DFT results

HfSi3C2Ge2 [No. 156] was studied in r2SCAN+rVV10, where its density of states N(E) averaged over approximately E_F ± 0.2 eV equals 0.256 states/eV per atom. ZrTiSi2 [Pmc21] (-1% uniaxial strain along [001]) was studied in DFT-PBE, where its density of states N(E) averaged over approximately E_F ± 0.2 eV equals 0.300 states/eV per atom. K2PbSiTe4 [No. 12] (biaxial ε_∥ = +0.75%, (001) plane) was studied in DFT-PBE, where its density of states N(E) averaged over approximately E_F ± 0.2 eV equals 0.532 states/eV per atom, its E_strain equals 0.524 meV atom⁻¹ and its mean in-plane stress (negative in compression) equals 0.322 GPa. Co2Si [Fm-3m] was studied in DFT-PBEsol, where its density of states N(E) averaged over approximately E_F ± 0.2 eV equals 1.368 states/eV per atom, its mean Fermi speed equals 3.058 10⁵ m/s, its spin polarization near E_F equals -38.14 % and its largest atomic spin magnetic moment equals 0.269 Bohr magnetons. ZrTi2VC4 [Pmmm] (-3.6% biaxial strain in the (001) plane) was studied in DFT-PBE, where its density of states N(E) averaged over approximately E_F ± 0.2 eV equals 0.306 states/eV per atom, its E_strain equals 49.72 meV atom⁻¹ and its mean in-plane stress (negative in compression) equals -22.01 GPa. Within optB88-vdW, PVSe4 [No. 187] is found to have a density of states N(E) averaged over approximately E_F ± 0.2 eV of 0.350 states/eV per atom, a spin polarization near E_F of -18.31 % and a largest atomic spin magnetic moment of 0.900 Bohr magnetons. Within DFT-PBEsol, Ba2Sn3 [No. 71] (biaxial ε_∥ = +0.8%, (010) plane) is found to have a density of states N(E) averaged over approximately E_F ± 0.2 eV of 0.564 states/eV per atom, an E_strain of 0.794 meV atom⁻¹ and a mean in-plane stress (negative in compression) of 0.505 GPa. anti-NiAs-type NbN (P63/mmc symmetry prior to optimization) was studied in DFT-PBE, where its density of states N(E) averaged over approximately E_F ± 0.2 eV equals 0.205 states/eV per atom, its mean Fermi speed equals 4.497 10⁵ m/s and its energy difference ΔE vs. the rock salt (B1) structure equals -152.6 meV atom⁻¹. Within DFT-PBEsol, WC-type MoN is found to have a density of states N(E) averaged over approximately E_F ± 0.2 eV of 0.533 states/eV per atom and a mean Fermi speed of 6.389 10⁵ m/s. Within DFT-PBEsol, tetragonal SrSi2 is found to have a density of states N(E) averaged over approximately E_F ± 0.2 eV of 0.273 states/eV per atom, a Drude plasma energy ħω_p averaged over directions of 3.588 eV, a ħω_p,ab of 3.905 eV, a c-axis Drude plasma frequency of 2.850 eV, a ρ_0λ averaged over transport directions of 24.82 10⁻¹⁶ Ω m² and a bulk resistivity × MFP, basal plane of 21.64 10⁻¹⁶ Ω m². AuInS2 [No. 156] was studied in DFT (LDA), where its density of states N(E) averaged over approximately E_F ± 0.2 eV equals 0.175 states/eV per atom and its mean Fermi speed equals 3.681 10⁵ m/s. Within DFT-PBE, FeCoNi2B4 [No. 6] (-3.6% [100] uniaxial strain) is found to have a density of states N(E) averaged over approximately E_F ± 0.2 eV of 0.403 states/eV per atom, an E_strain of 12.26 meV atom⁻¹ and a uniaxial tensile stress (negative in compression) of -14.15 GPa. simple cubic Si (at 2.5 GPa) was studied in DFT-PBEsol, where its density of states N(E) averaged over approximately E_F ± 0.2 eV equals 0.415 states/eV per atom and its mean Fermi speed equals 13.25 10⁵ m/s. Within DFT (r2SCAN), Li2AgBi [No. 216] (remark: doubtful) is found to have a density of states N(E) averaged over approximately E_F ± 0.2 eV of 0.022 states/eV per atom. Within PBE+D3, CsHgBr3 [No. 221] (at 0.5 GPa) is found to have a density of states N(E) averaged over approximately E_F ± 0.2 eV of 0.144 states/eV per atom. CuInO2 [No. 99] was studied in DFT (LDA), where its density of states N(E) averaged over approximately E_F ± 0.2 eV equals 0.267 states/eV per atom and its mean Fermi speed equals 6.024 10⁵ m/s. Within DFT-PBE, hcp Y is found to have a density of states N(E) averaged over approximately E_F ± 0.2 eV of 1.960 states/eV per atom and a mean Fermi speed of 2.617 10⁵ m/s. Within DFT (r2SCAN), Cd3Hg3P4 [No. 111] is found to have a density of states N(E) averaged over approximately E_F ± 0.2 eV of 0.219 states/eV per atom. Within WC, ThZn2 [No. 191] (shear strain of +1.2% between the [1-100] and [11-20] directions) is found to have a density of states N(E) averaged over approximately E_F ± 0.2 eV of 1.104 states/eV per atom. Within DFT-PBE, PtSi [No. 221] is found to have a density of states N(E) averaged over approximately E_F ± 0.2 eV of 0.325 states/eV per atom and a mean Fermi speed of 9.815 10⁵ m/s. Within DFT-PBE, TaCu [No. 12] ((010) in-plane biaxial strain of +2%, no out-of-plane cell relaxation) is found to have a density of states N(E) averaged over approximately E_F ± 0.2 eV of 0.759 states/eV per atom, an E_strain of 13.60 meV atom⁻¹ and a mean in-plane stress (negative in compression) of 6.769 GPa. MgLa6Zn [No. 123] was studied in DFT-PBE, where its density of states N(E) averaged over approximately E_F ± 0.2 eV equals 1.167 states/eV per atom. NiAgAl2 [R3m] (-1.5% biaxial strain in the (0001) plane) was studied in DFT-PBEsol, where its density of states N(E) averaged over approximately E_F ± 0.2 eV equals 0.446 states/eV per atom, its mean Fermi speed equals 5.427 10⁵ m/s and its mean in-plane stress (negative in compression) equals -3.537 GPa. Within DFT (LDA), hexagonal Pd2Si ((0001) in-plane biaxial strain of -3%, no out-of-plane cell relaxation) is found to have a density of states N(E) averaged over approximately E_F ± 0.2 eV of 0.193 states/eV per atom, an E_strain of 40.21 meV atom⁻¹ and a mean in-plane stress (negative in compression) of -17.26 GPa.